DFT results

| Compound | System | Functional | Remark | Charge state stable throughout the band gap of amorphous InGaZnO4 [e] |
|---|---|---|---|---|
| Al_Ga defect near the interface between amorphous SiO2 and the amorphous InGaZnO4 beneath it | 0.3 Å into the amorphous InGaZnO4 from interface 1 | TASK | one site in one model; shallow levels aren't counted | 0.00 |